Calculated properties

Crystal; System; Theory; Ionization potential (IP) [eV]
baddeleyite-type hafnium(IV) oxide; (0 0 1) facet, 7.9 Å film; r²SCAN; 7.48